First-principles data

Crystal	Space group	System	Functional	Remark	Result
β-Si3N4(10-10) with 4.5 NH2 and 4.5 NH per nm², after adsorbing 3.0 HF per nm²	-	removal of one surface atom as NH3(g), 1.32 nm² cell	RPBE//r2SCAN+rVV10	not checked against measurements; an upper bound	E_rem, lowest value among the sites found, any ligands sourced from the surface 0.04 eV
alpha-alumina	R-3c	osmium substitutional on aluminum, minimum-energy configuration at every charge state	hybrid DFT (HSE06)	the supercell may bias an open shell's anisotropy; not checked against measurements	ΔE_f (q = 0) at a hydrostatic volume change ΔV/V_0 = -1.5% 185 meV; ΔE_f (q = 0) at a hydrostatic volume change ΔV/V_0 = +1.5% -177 meV; ΔE_form (-2% biaxial strain, (001) plane, q = 0) 366 meV; ΔE_form (+2% biaxial strain, (001) plane, q = 0) -379 meV; strain-induced shift in formation energy for the lowest-energy defect orientation, uniaxial stress along [100], -1% strain, q = 0 64 meV; strain-induced shift in formation energy for the lowest-energy defect orientation, uniaxial stress along [100], +1% strain, q = 0 -67 meV
niobium trialuminide (NbAl3)	I4/mmm	D0₂₂-type, [1-10] shear on (110), only the resolved shear stress nonzero	DFT (PBEsol)	the same calculation in r2SCAN missed its lab check; in r2SCAN an instability sets in before the peak	ideal shear strength (first maximum of the true stress) 11.5 GPa
o-hafnium oxide	Pca21	hydrogen–titanium defect pair (H_i–Ti_Hf), minimum-energy configuration at every charge state	DFT (r2SCAN)	not checked against measurements	charge-state transition level (+/0) referenced to the VBM 2.96 eV; pressure coefficient of the energy separation from the VBM up to the (+1/0) level 17 meV/GPa; pressure coefficient of the (+1/0) transition level relative to the conduction band, as depth below the CBM -6 meV/GPa
nickel (Ni)	Fm-3m	freestanding 1.4-nm-thick (111)-oriented thin film, 7-atomic-layer-thick film	r2SCAN on rescaled PBEsol geometries	-	N(E_F) 0.985 states/(eV atom)
Cr solute atom at the [001] symmetric tilt Σ5 (210) grain boundary in face-centred cubic Rh	-	A = 0.81 nm² per solute	DFT (PBEsol)	only its sign in r2SCAN was checked against measurements	Rice-Wang change in work of separation per solute atom, solute at its most stable site on either fracture surface (negative if embrittling) 0.11 eV
4H-silicon carbide	-	hydrogen–vacancy defect pair (H_i–v_C), C k-site, spin moment 1 μB at q = +2, 0 μB at q = +1, not the ground-state structure at q = +2 but a metastable one	HISS	one charge is never the lowest (negative U); other motions may carry the capture; one vibration describes it poorly; such barriers missed their lab check, and real ones can be far lower	Marcus barrier for conduction-band electron capture by the +2 charge state 0.84 eV
H-terminated Ge(100)-(2×1) (one H per dimer atom)	-	etch step (*Ge)2(*GeH)GeCl + HCl(g) → (*Ge)2GeCl2 + *GeH2 (HCl breaking the Ge-Ge dimer bond), periodic slab with a lateral area of 1.28 nm²	transition-state theory on HSE06-D3(BJ)//r2SCAN+rVV10	r2SCAN+rVV10 missed its lab check on barriers	log10 of the rate of passage through the TS in s⁻¹ per free site from the gas-phase reactant at 1 Torr and 25 °C -19.0; log10 of the rate of passage through the TS in s⁻¹ per free site from the gas-phase reactant at 1 Torr and 250 °C -9.5; log10 of the rate of passage through the TS in s⁻¹ per free site from the gas-phase reactant at 1 Torr and 600 °C -4.3; log10 of the rate constant in s⁻¹ for reaction from the adsorbed state at 25 °C -14.0; log10 of the rate constant in s⁻¹ for reaction from the adsorbed state at 250 °C -2.7; log10 of the rate constant in s⁻¹ for reaction from the adsorbed state at 600 °C 3.3
tantalum hemicarbide (Ta2C)	P-3m1	niobium hopping between interstitial positions	DFT (r2SCAN)	not checked against measurements; a lower, disordered structure isn't counted	migration barrier within the (001) plane 2.60 eV; activation energy for migration in three dimensions 3.22 eV; transition-state solution energy of Nb, highest saddle, vs. elemental bulk Nb 11.17 eV
a-Ga-Zn-O (cation ratio Ga:Zn = 1:2)	-	O atom (bonded to 2 Ga and 1 Zn; 2.78 Å from the defect) at interstitial H (charge -1; as H on metal; nearest metals Ga at 1.6 Å, Zn at 1.7 Å, Zn at 2.8 Å, Ga at 3.1 Å and Zn at 3.4 Å)	DFT (r2SCAN)	such values missed their lab check; a learned potential made the glass; usually not the lowest form at this charge; includes a lasting rearrangement of the glass	¹⁷O quadrupole coupling constant (C_Q) 5.08 MHz; electric field gradient asymmetry parameter 0.33
gaseous GaMe2(hfac)	-	name: (hexafluoroacetylacetonato)dimethylgallium	binary-encounter-Bethe (BEB) theory on G0W0 levels//ωB97X-D3(BJ)	not checked against measurements	E(σ_max) for electron-impact ionization 97 eV
bilayer of CdI2-type ZnBr2 on SnSe2 in parallel AbC AbC stacking (sites lettered from the bottom)	-	anion positions in capital letters, lowest plane first, strained to remove the lattice mismatch	optB86b-vdW	not checked against measurements	electrostatic potential step Δφ across the slab (vacuum above minus below) 112.6 mV; rigid-layer shear (C) mode frequency 14.7 cm^-1; interlayer breathing mode frequency in the rigid-layer approximation 27.4 cm^-1
aluminum nitride (AlN)	-	vanadium substitutional on aluminum, charge 0, spin 1, about C3v symmetry, nucleus: V with 4 N at 1.96 to 2.01 Å, part of the defect and with the most spin	PBEsol on HSE06 geometries	transition-metal guests' couplings missed their lab check; the orbital term is left out, and may be large	A_iso(⁵¹V) -85.3 MHz; vanadium-51 axial hyperfine parameter b (with A∥ = a + 2b) 13.1 MHz
uncovered (100) face of copper	-	F atom (bonded to 2 Cu of the surface; one of 2 alike) of reacted F2 (split into 2 × F (on Cu)), adsorbed at a surface density of 0.99 × 10¹⁴ per cm²	r2SCAN ΔSCF on r2SCAN+rVV10 geometries	not checked against measurements; other products may be lower	F 1s XPS BE shift (ref. F bonded to F in F2 gas, adsorbate-free surface WF added) -9.36 eV; initial-state contribution to the F 1s core-level shift relative to F bonded to F in gas-phase F2 (work function of the adsorbate-free surface added) -4.52 eV; final-state part of ΔBE(F 1s) vs. F bonded to F in F2(g) (work function Φ of the adsorbate-free surface added) -4.84 eV
the gas-phase abstraction Ti(N(CH3)2)2Cl2 + H → Ti(N(CH3)2)2Cl + HCl	-	-	PW6B95-D3(BJ)//ωB97X-D3(BJ)	the same calculation in ωB97M-V missed its lab check on activation energies; a lower saddle may exist	enthalpy of the doublet transition state relative to the separated reactants at 298 K 41.0 kJ/mol
diffusion of the pair of substitutional Cu and a vacancy on Al sites along the Σ3 (111)[1-10] symmetric tilt grain boundary in CsCl-type RhAl	-	-	DFT (r2SCAN)	not checked against measurements	segregation energy relative to the same defect in bulk RhAl (negative = favourable) -0.67 eV
the reaction Ni(iPr-dad)2* → Ni(iPr-dad)* + iPr-dad* on Al-terminated Ni2Al3(10-11)	-	iPr-dad: 1,4-diisopropyl-1,4-diazabutadiene	harmonic transition-state theory on optB88-vdW//rev-vdW-DF2	the same calculation in rev-vdW-DF2 missed its lab check on barriers; the path may rise further; only an estimate, as no saddle converged	log10 of the forward rate coefficient in s⁻¹ at 200 °C 0.8; log10 of the forward rate coefficient in s⁻¹ at 300 °C 2.8; log10 of the forward rate coefficient in s⁻¹ at 400 °C 4.2; log10 γ at 300 °C, γ = reaction probability per gas-surface collision 0.0
(100)-oriented β-ZrF4 surface	-	reaction Zr* + 4 F* + 2 NMe3(g) → Zr vacancy + ZrF4(NMe3)2(g) at a top Zr atom (originally bonded to 6 F), lateral cell area of 1.54 nm²	r2SCAN+rVV10	not checked against measurements	energy of the overall reaction per atom removed 1.23 eV
uncovered (110) face of molybdenum	-	band of the Mo-O stretch of O bonded to C and three Mo (mixed with the skeletal bend at Mo bonded to 10 Mo and O; the lower in wavenumber of 2 such; one mode per cell) at the reacting site before the step OMe* → H2C=O* + H* (earlier: OMe is adsorbed alone), lateral cell size 1.1 nm²	DFT (PBEsol)	-	avg. bond length (stretching bonds) 2.202 Å
ordered Hf0.5Zr0.5O2	Pc	vacancy–yttrium defect pair (v_O–Y_Hf), polar orthorhombic phase, Hf and Zr in alternate (001) planes, charge -1, on the O site with 2 Hf at 2.12 to 2.24 Å and 2 Zr at 2.15 to 2.26 Å, atom: Y with 7 O at 2.17 to 3.03 Å, part of the defect	DFT (r2SCAN)	the vacancy's electrons may be shared out unevenly	QTAIM atomic charge of Y in the ground state 2.13 e
a-In-Zn-O (cation ratio In:Zn = 5:1)	-	In atom (bonded to 5 O; 2.35 Å from the defect) at an O vacancy (charge +2; the missing O was bonded to 3 In; nearest metals In at 2.3 Å, In at 2.5 Å, In at 2.8 Å, In at 3.2 Å and In at 3.2 Å)	DFT (r2SCAN)	not checked against measurements; a learned potential made the glass; without the cell's charged background, about 0.2 eV higher per unit of positive charge; with the core hole its sign may differ	initial-state In 1s core-level binding energy shift relative to the In average in the defect-free film 0.54 eV; In 1s BE shift (initial state only, same atom, defective minus pristine) 0.33 eV
AlSb (F-43m) with O on 6.25% of the Sb sites (1.1×10²¹ cm⁻³)	-	periodic array of neutral dopants, at the undoped r2SCAN+rVV10 lattice, site symmetry 3m, no spin-orbit coupling	LAK on r2SCAN geometries	not checked against measurements; other states lie between the host-like edges	calculated doping-induced change in the separation of the host-like conduction and valence band edges 0.094 eV
a-Ga-Zn-O (cation ratio Ga:Zn = 1:5)	-	Ga atom (bonded to 4 O at 1.80 to 1.89 Å) (the lower in coupling of 2 such), sample 3, generated by quenching, no defect introduced	r2SCAN with semicore states	such values missed their lab check; a learned potential made the glass	⁷¹Ga C_Q -16.0 MHz
amorphous indium gallium zinc oxide with an atomic ratio of In:Ga:Zn = 1:3:6	-	Zn atom (with a share of the trapped electrons; neighbours O at 1.93 and 1.98 Å; nearest metal Zn at 2.47 Å; 1.63 Å from the defect) at an O vacancy with one H 4.2 Å away (charge -1; as H on metal; the missing O was bonded to 1 Ga and 3 Zn; the metals nearest to the vacant site are Zn at 1.4 Å, Zn at 1.4 Å, Zn at 1.6 Å, Zn at 3.4 Å and Zn at 3.4 Å)	DFT (r2SCAN)	not checked against measurements; a learned potential made the glass; metals trap two of the electrons, and in HSE06 such forms are almost never as stable as charge +1; without the cell's charged background, about 0.2 eV higher per unit of positive charge; with the core hole its sign may differ	initial-state Zn 1s core-level binding energy shift relative to the Zn average in the defect-free film 0.88 eV; Zn 1s BE shift (initial state only, same atom, defective minus pristine) 0.62 eV